[r2SCAN] NaBi2SbO6 in R3, 121Sb Mössbauer spectrum: Sb isomer shift relative to InSb = 7.63 mm/s, Sb quadrupole interaction eQV_zz = -0.77 mm/s, EFG Vzz (Sb) = 1.76 ×10²¹ V/m², Sb-site field-gradient asymmetry parameter = 0.00
[r2SCAN] CoSb2O6 in P-31m, 121Sb Mössbauer effect: Sb isomer shift relative to InSb = 7.81 mm/s, Sb quadrupole interaction eQV_zz = -2.74 mm/s, EFG Vzz (Sb) = 6.26 ×10²¹ V/m², Sb-site field-gradient asymmetry parameter = 0.00